Simulation summary

With DFT (PBE), we obtain for the (11-20) surface of TaMoN2 (space group P3m1) (6.1 Å film) an E<sub>vac</sub> − E<sub>F</sub> of 3.58 eV.
With DFT-LDA, we obtain for a two-dimensional crystal of As1 B1 (space group P6<sub>3</sub>/mmc) (N = 3 layers) an E<sub>vac</sub> − E<sub>F</sub> of 5.17 eV.
With r2SCAN meta-GGA, we obtain for a (110) film of SrAg2 (about 8 Å thick, with Al for the outermost Ag) an E<sub>vac</sub> − E<sub>F</sub> of 3.29 eV.
With r2SCAN meta-GGA, we obtain for the (110) surface of rock-salt CdS (space group Fm-3m) (5.7 Å slab) an E<sub>vac</sub> − E<sub>F</sub> of 4.87 eV. When CdS (P63mc) is measured, the work function is 5.01 eV.
Calculations on the (001) surface of Mo2 W1 (space group Cmcm) (11.1 Å slab) with DFT-LDA yield an E<sub>vac</sub> − E<sub>F</sub> of 4.50 eV.
With DFT-LDA, we obtain for the (010) surface of loellingite FeAs<sub>2</sub> (17.6 Å slab) (remark: doubtful) an E<sub>vac</sub> − E<sub>F</sub> of 5.22 eV.
Calculations on the (110) surface of beta-LiAl (4.5 Å slab) with DFT (PBEsol) yield an E<sub>vac</sub> − E<sub>F</sub> of 3.71 eV.
Calculations on the (110) surface of L10 FeNi (space group P4/mmm) (8.7 Å film) with AM05 yield an E<sub>vac</sub> − E<sub>F</sub> of 4.21 eV.